Simulation summary

According to HSE06 (partly with r2SCAN force constants), bixbyite In2O3 [Ia-3] has a phonon cutoff frequency of 18.9 THz, a slow S-wave velocity VS2 averaged over propagation directions of 3.00 km s⁻¹, a directionally averaged fast transverse sound velocity of 3.06 km s⁻¹ and a longitudinal speed of sound vL averaged over all directions of 6.07 km s⁻¹. According to rev-vdW-DF2, Co(tmeda)(C2H4) adsorbed on Co(0001) (tmeda: tetramethylethylenediamine) has an adsorbate net charge from Bader charge analysis of 0.00 e, a ΔΦ_ads at an area of 1.33 nm² per adsorbate of -1.93 eV and a highest unscaled harmonic adsorbate frequency ω_max of 3058 cm-1. According to HISS + transition-state theory with r2SCAN prefactors, an O vacancy occupied by two H in amorphous In-Ga-Zn oxide with In:Ga:Zn = 2:3:1 (mean over sites) (remark: a learned potential made the glass; not checked against measurements; in r2SCAN it would probably ionise first at some sites) has a lg(k/s⁻¹) for the lowest-barrier H jump from metal to metal at 100 °C in charge state 0 of -4.9, a lg(k/s⁻¹) for the lowest-barrier H jump from metal to metal at 250 °C in charge state 0 of 0.2 and a lg(k/s⁻¹) for the lowest-barrier H jump from metal to metal at 400 °C in charge state 0 of 3.0. According to r²SCAN, interstitial zinc in indium gallium zinc oxide [P2/m, #10] (Ga and Zn ordered in rows, charge +2, on the In site with 6 O at 2.17 to 2.23 Å) (remark: metastable, as the same atoms form a lower defect) has a Bader atomic charge at a single O site (distance to defect centre: 3.2 Å) of -1.32 e, a Bader atomic charge at a single O site (distance to defect centre: 3.3 Å) of -1.32 e, an average Bader charge of 2 Zn atoms 3.6 Å from the defect center of 1.32 e, a Bader atomic charge at a single Ga site (distance to defect centre: 3.7 Å) of 1.92 e, an average Bader charge of 2 Zn atoms 3.9 Å from the defect center of 1.33 e and a Bader atomic charge at a single Ga site (distance to defect centre: 3.9 Å) of 1.93 e. According to PBEsol on rescaled r2SCAN geometries, molybdenum monophosphide [P-6m2, #187] has a bulk density of states at the Fermi energy of 0.384 states/(eV atom). According to ωB97X-D3(BJ), gaseous PdH2⁺ (doublet, rearranged, cation of: palladium dihydride) has a vibrational zero-point energy of 0.388 eV. At the GGA-PBEsol level, Ca-alloyed SrHfO3 perovskite with 4 Ca on the Sr sublattice per 8 formula units (one quasi-random cell, stress-free, space group Pm, pseudocubic axes a ≤ b ≤ c) (remark: not checked against measurements) shows a lattice parameter a of 4.020 angstrom, a lattice parameter b of 4.024 angstrom, a lattice parameter c of 4.033 angstrom and a volume per formula unit of 65.23 Å^3. At the TASK on r2SCAN geometries level, Ti-doped InGaZnO4 (R3m, 6.25% of In sites, 7.7×10²⁰ cm⁻³) (crystal with Ga and Zn in separate layers, periodic array of neutral dopants, at the undoped r2SCAN lattice, no spin-orbit coupling) (remark: not checked against measurements; dopant states pin the Fermi level, so the carrier count is an estimate) shows a Fermi level position above the conduction band edge of the undoped host in the rigid-band approximation (RBA) at the same electron count of 0.758 eV and a rigid-band density of states at the Fermi level of the undoped host at the same electron concentration of 1.3e+21 per eV per cm³. According to PBE0-D3(BJ)//ωB97X-D3(BJ), the product complex of the gas-phase ligand exchange GaF3 + AlI3 → GaF2I + AlFI2 (singlet) (remark: not checked against measurements) has a ΔH(298 K) relative to separated reactants of -261.0 kJ/mol. At the LAK on r2SCAN geometries level, a Ga atom (neighbours O at 1.80, 1.84 and 1.87 Å; nearest metal Zn at 2.89 Å; 1.73 Å from the defect) with the most spin in its sphere at an O vacancy (charge +1; the missing O was bonded to 2 Ga and 1 Zn; nearest metals Ga at 1.7 Å, Zn at 1.9 Å, Zn at 2.5 Å, Ga at 3.2 Å and Zn at 3.6 Å) in non-crystalline Ga-Zn oxide of metal composition Ga:Zn = 1:2 (remark: a learned potential made the glass; this form is never the stable one in HSE06) shows a Ns↑ − Ns↓ in the atom's PAW sphere of 0.074 electrons, an atomic p spin population (PAW sphere) of 0.093 electrons and a l = 2 spin population in the atom's PAW augmentation sphere of 0.008 electrons. At the LAK level, SrIr2B2 [Fddd] (r2SCAN structure, axes a < b < c) shows a Fermi velocity averaged over the Fermi surface of 4.86 ×10⁵ m/s. At the r2SCAN-D4//ωB97X-D3(BJ) level, the gas-phase silylation Zn(C2H5)2 + Si2H6 → Zn(C2H5)(SiH3) + SiH3CH2CH3 (remark: not checked against measurements) shows a 298 K reaction enthalpy of -40.5 kJ/mol. According to harmonic transition-state theory on r2SCAN+rVV10//rev-vdW-DF2, the H-transfer step from adsorbed CNH to the Ru(10-11) surface, CNH* → CN* + H* (remark: the same calculation in rev-vdW-DF2 missed its lab check on barriers) has a base-10 logarithm of the forward reaction rate constant in s⁻¹ at 200 °C of 6.7, a base-10 logarithm of the forward reaction rate constant in s⁻¹ at 300 °C of 7.8, a base-10 logarithm of the forward reaction rate constant in s⁻¹ at 400 °C of 8.7 and a log10 kb (s⁻¹ per site, unit coverages) at 300 °C of 3.4. According to HSE06 (relaxed in HSE06), O_i defect in amorphous In-Ga-Zn oxide, cation ratio In:Ga:Zn = 1:3:6 (at a site where it rests at charge 0 as a peroxide ion, with O bonded to Ga at 1.88 Å, Zn at 2.04 Å, and O bonded to Ga at 1.99 Å, Zn at 2.00 Å) (remark: a learned potential made the glass; not checked against measurements, and a related check on crystals missed; the RPA puts such levels lower in energy; one site in one model) has a charge-state transition level (-2/0) under the CBM of 1.12 eV. At the rev-vdW-DF2 on r2SCAN+rVV10 geometries level, the reaction Si-N + NH3 → Si-NH2 + H-N of one molecule with one Si-N bond in a-SiCN:H with 39 at.% H (modeled as Si36N22C28H54) (lowest found in a search over such bonds) (remark: barely checked against measurements; the glass is a bond-switching model; probably about 0.2 eV too low, to judge by coupled cluster on molecules) shows an energy of the activated complex relative to the free gas and the bare glass of 0.78 eV. At the PBE0-D3(BJ)//ωB97X-D3(BJ) level, the HfCl⁺ + Br + 2e⁻ channel in electron ionization of gaseous HfClBr (remark: not checked against measurements) shows a thermodynamic threshold energy at 0 K of 11.51 eV. At the RPA@PBEsol//r2SCAN+rVV10 level, NH2(ads) on clean Cu(100) (coverage 0.99 per nm², intact) shows an adsorbate binding energy Eb (more negative = stronger binding) of -2.58 eV. At the HSE06 (relaxed in HSE06) level, oxygen vacancy in 1:1:2 amorphous In-Ga-Zn oxide (In:Ga:Zn cation ratio) (162-atom sample no. 1, Fermi level at the conduction band minimum, against ½O2) (remark: a learned potential made the glass; not checked against measurements; corrected for the glass's own relaxation) shows a ΔEf of the most stable configuration among the sites, q = +2 of 2.42 eV. At the transition-state theory on rev-vdW-DF2 on r2SCAN+rVV10 geometries level, one Kr atom in organosilicate glass (SiCOH) with one methyl group to three Si (modelled as Si30C10O55H30) (remark: not checked against measurements; the glass is a bond-switching model; uncertain by an order of magnitude or more; a real film may be far more permeable) shows a median log10 gas permeability over 5 cells (mol·m⁻¹·s⁻¹·Pa⁻¹, dilute limit, 25 °C) of -26.4, a median log10 gas permeability over 5 cells (mol·m⁻¹·s⁻¹·Pa⁻¹, dilute limit, 200 °C) of -21.8 and a median log10 gas permeability over 5 cells (mol·m⁻¹·s⁻¹·Pa⁻¹, dilute limit, 400 °C) of -19.4. According to HSE, wurtzite GaN with 4.17% Mg and 4.17% Ti on the cation sublattice (stress-free, one quasi-random Ga44Mg2Ti2N48 cell) (remark: not checked against measurements) has a thickness coupling coefficient kt² of 1.9 %. According to GGA-PBEsol, nitrogen at an interstitial site in aluminium [Fm-3m, #225] (in the lowest form on its migration path) (remark: this method missed its lab check) has an isotropic elastic dipole (positive for lattice expansion) of 5.2 eV. According to PBEsol (partly with r2SCAN force constants) + T-matrix and Boltzmann transport, interstitial B in MgO [Fm-3m] (charge +3, no free-carrier scattering, 1e20 defects/cm³) (remark: the same calculation in r2SCAN missed its lab check on dopants that give free carriers; the defect's scattering is probably a little low) has a phononic thermal conductivity kph at 200 K of 49.8 W m⁻¹ K⁻¹, a phononic thermal conductivity kph at 400 K of 27.7 W m⁻¹ K⁻¹ and a phononic thermal conductivity kph at 600 K of 19.1 W m⁻¹ K⁻¹. At the r2SCAN ΔSCF level, a Zn atom (neighbours O at 1.90, 1.90 and 1.94 Å; nearest metal Zn at 2.97 Å; 2.58 Å from the defect) at an O vacancy (charge +2; the missing O was bonded to 2 Ga and 1 Zn; nearest metals Zn at 2.6 Å, Ga at 2.9 Å, Ga at 3.0 Å, Ga at 3.1 Å and Ga at 3.2 Å) in non-crystalline Ga-Zn oxide of metal composition Ga:Zn = 2:1 (remark: not checked against measurements; a learned potential made the glass; without the cell's charged background, about 0.2 eV higher per unit of positive charge) shows a Zn 2p core-level binding energy shift relative to the Zn average in the defect-free film of 0.50 eV. According to ωB97X-D3(BJ), gaseous WF6(SMe2)⁺ (doublet, in loosely held pieces, cation of: (dimethyl sulfide)hexafluorotungsten) has a vibrational zero-point energy of 2.468 eV. At the r2SCAN on r2SCAN+rVV10 geometries level, a surface Si atom (bonded to 3 Si, and to C of the adsorbate; 1.5 Å below the adsorbate-free surface's top heavy atom) beside reacted InMe3 (split into C2H6FIn (with F from the slab, with no bond to the surface) and CH3 (on Si)) on F-terminated Si(100)-(2×1) (one F per dimer atom) (coverage 0.85 per nm²) (remark: other products may be lower) shows a ground-state Bader charge of Si of 0.85 e and a net Bader charge of the core-ionized silicon atom, core-hole charge included of -0.68 e. According to r2SCAN+rVV10, wurtzite AlN with 8.33% Mg and 8.33% Zr on the cation sublattice ((0001) film at -1% biaxial strain, one quasi-random Al40Mg4Zr4N48 cell) (remark: this method missed its lab check) has an optical dielectric constant normal to the c-axis of 4.56 and an ε∞,∥ of 4.81. At the r²SCAN level, an O vacancy in amorphous In-Ga oxide (In:Ga = 3:1) (180-atom sample no. 7, Fermi level at the conduction band minimum, against ½O2) (remark: a learned potential made the glass; not checked against measurements) shows a ΔEf of the most stable configuration among the sites, q = +2 of 1.07 eV and a ΔEf of the most stable configuration among the sites, q = 0 of 2.76 eV. At the r2SCAN on r2SCAN+rVV10 geometries level, a surface O atom (bonded to Ir, and to C and Mo of the adsorbate; 0.9 Å above the adsorbate-free surface's top heavy atom) beside intact adsorbed Mo(CO)6 on Ir(111)-(2×2) with 0.25 ML of O in fcc sites (coverage 0.98 per nm²) (remark: partly dissociated, with a bond stretched by over 18%; at best metastable, as a reacted form is lower; a bond of the surface opens) shows a ground-state Bader charge of O of -1.16 e and a net Bader charge of the core-ionized oxygen atom, core-hole charge included of -0.76 e. According to rev-vdW-DF2//r2SCAN+rVV10, RuO4 adsorbed on a full inhibitor layer of butylamine (bound by BuNH2 → C4H11N*; 1.7 per nm²), less one molecule per cell, on NH2/NH-terminated amorphous Si3N4 (4.3 NH2/nm², 4.3 NH/nm²) (1.16 nm² cell) (remark: not checked against measurements; a better pose may have been missed; one patch of a glass that a learned potential made; the adsorbed precursor is ionized, so this holds only at about one per cell; the slab has a lower form) has an E_ads of the molecule (negative = bound) of -0.85 eV. At the r2SCAN+rVV10 level, the reaction O-[C3H9Si]* + Hf(OiPr)4 → O-Hf(OiPr)3* + [C3H9Si]OiPr (Hf(OiPr)4 = tetraisopropoxohafnium) at a full inhibitor layer of (dimethylamino)trimethylsilane (bound by SiMe3(NMe2) + H* → SiC3H9* + C2H7N; 2.8 per nm²), less one molecule per cell, on amorphous SiO2 with 4.1×10¹⁴ OH/cm² (1.45 nm² cell) (remark: not checked against measurements; one patch of a glass that a learned potential made; the slab has a lower form) shows a reaction energy from the separated reactants to the adsorbed products of -0.91 eV and a reaction energy from the separated reactants to the separated products of -0.70 eV. According to rev-vdW-DF2 on r2SCAN+rVV10 geometries, a single Ru atom on unsupported pristine trigonal-prismatic (1H) monolayer MoS2 at 6% equibiaxial tensile strain (remark: not checked against measurements; may not be converged; assumes that the spin changes freely) has a penetration barrier through the sheet from the most stable site of 1.36 eV. At the LDA + Kubo-Greenwood on PBEsol geometries level, site-exchange disorder in IrAl [Pm-3m, #221] (long-range order parameter 0.00, where 1 is ordered and 0 random, atoms at rest, averaged over directions) (remark: not checked against measurements; the lattice partly rebuilt itself on relaxing; a cell changed shape, which a film might not allow) shows an electrical resistivity in the T → 0 limit of 222 uOhm cm.